According to rev-vdW-DF2 on r2SCAN+rVV10 geometries, one N atom on free-standing pristine monolayer 1H-WS2 (at its deepest site) (remark: a lower state that displaces an atom of the sheet isn't counted) has a total magnetic moment of 1 Bohr magnetons.
At the ωB97X-D3(BJ) level, gaseous BCl2(StBu)⁺ (doublet, cation of: (tert-butanethiolato)dichloroborane) shows an E$_{ZPE}$ of 3.548 eV.
At the optB88-vdW//rev-vdW-DF2 level, loss of one Br atom from adsorbed SiBr$_{2}$Cl to the surface, forming SiBrCl* and Br*, on Si-terminated NbSi$_{2}$(10$\bar{1}$2) (remark: the same calculation in rev-vdW-DF2 missed its lab check) shows a reaction barrier measured from the adsorbed reactant of 0.16 eV.
According to DFT (r2SCAN), Ni on Al's site in RuAl (Pm-3m) (remark: not checked against measurements) has an E$_{f}$ − E$_{f}$,min for Ni sites, Ru-rich limit bounded by zero native defect formation energy of 0.28 eV, an E$_{f}$ − E$_{f}$,min for Ni sites, Al-rich limit bounded by zero native defect formation energy of 2.18 eV and a formation energy above that of the most favorable Ni site, for chemical potentials at the middle of their allowed range of 1.23 eV.
At the spin-polarized r2SCAN+rVV10 on geometries relaxed without spin level, (111)-oriented polar orthorhombic Hf$_{0.5}$Zr$_{0.5}$O$_{2}$ (space group Pca2_1) between short-circuited (0001)-oriented ruthenium electrodes (6 cation planes thick, ordered alloy, hcp Ru strained to fit the film, abrupt single-domain model, polarization counted from cubic fluorite, with W in place of all the outermost cations and 1 O added for each outermost cation at its top interface) (remark: not checked against measurements) shows an energy asymmetry between the polar states, E(P$_{up}$) − E(P$_{down}$) of -0.35 J m⁻².
At the ωB97M-V//r2SCAN+rVV10 level, the reaction O-H* + Ru(tmm)(CO)3 → O-Ru(CO)3(tmm·H)* (Ru(tmm)(CO)3 = tricarbonyl(trimethylenemethane)ruthenium) at a full inhibitor layer of (3-aminopropyl)triethoxysilane (bound by APTES + H* → SiC7H18NO2* + C2H6O; 1.4 per nm²) on amorphous SiO$_{2}$ surface with an OH density of 4.1 nm⁻² (simulation cell cross-section 1.45 nm²) (remark: not checked against measurements; one patch of a glass that a learned potential made; the slab has a lower form) shows a ΔE$_{r}$ for forming the adsorbed products from the non-interacting reactants of 0.05 eV.
According to r2SCAN+rVV10//PBE0-D3(BJ), the gas-phase reaction Al(CH3CH(CH2)CH3)F2 → AlF2 + CH3CH(CH2)CH3 (remark: not checked against measurements) has a ΔH_298K of reaction of 310.8 kJ/mol.
According to DFT (r2SCAN), an O atom (bonded to 2 In and 2 Ga; 3.76 Å from the defect) at interstitial H (charge -1; as H on metal; nearest metals Ga at 1.6 Å, Ga at 2.5 Å, Ga at 2.5 Å, In at 2.9 Å and Ga at 3.2 Å) in amorphous In-Ga oxide (In:Ga = 1:1) (remark: not checked against measurements; a learned potential made the glass; usually not the lowest form at this charge; without the cell's charged background, about 0.2 eV higher per unit of positive charge; with the core hole its sign may differ) has an initial-state O 1s binding energy relative to the average for oxygen in the defect-free film of -0.02 eV and an O 1s binding energy shift without final-state effects, relative to the same atom in the absence of the defect of 0.16 eV.
According to HSE06 ΔSCF on r2SCAN+rVV10 geometries, a Hf atom (bonded to 4 Cl, and to 2 O of the surface) of intact adsorbed HfCl4 on bare monoclinic HfO2(-111) (coverage 0.76 per nm²) (remark: its lab check passed, but had no case like this; partly dissociated, with a bond stretched by over 18%; less sure for a transition metal in a compound) has a hafnium 4f7/2 core-electron binding energy shift (ΔCEBE) from the same level in the substrate of 0.81 eV.
At the PBE0-D3(BJ)//ωB97X-D3(BJ) level, the gas-phase reaction Si(CH3)3(NHSi(CH3)3) + B(OH)(OSiH3)2 → Si(CH3)3(OB(OSiH3)2) + Si(CH3)3(NH2) (second reactant: a molecular model of boron's hydroxyl; surface modeled: silica) (remark: not checked against measurements) shows a ΔH‡ (298 K, singlet path, vs. separated reactants) of 69.0 kJ/mol.
At the HSE06 on r2SCAN geometries level, an O atom (bonded to 1 In and 3 Zn; 3.25 Å from the defect) at an O vacancy (charge +2; the missing O was bonded to 1 In and 3 Zn; nearest metals Zn at 2.0 Å, In at 2.2 Å, Zn at 2.4 Å, Zn at 2.7 Å and Zn at 3.3 Å) in InGaZnO$_{4}$ with an amorphous structure (remark: such values missed their lab check; a learned potential made the glass; includes a lasting rearrangement of the glass; the sign means little, as η is near 1) shows an oxygen-17 quadrupolar coupling C_Q of -2.44 MHz.
According to rev-vdW-DF2, the reaction Al(acac)* → Al* + acac* on Al/Co-terminated CoAl(110) (acac: acetylacetonate) has an Al-O separation at the saddle point for the dissociating bond of 2.48 Å, a ν$_{imag}$ of the transition state (magnitude, slab frozen) of 103 cm⁻¹, a net Bader charge of the adsorbate at the transition state of -0.22 e and a zero-point vibrational energy correction to the forward reaction barrier of -0.07 eV.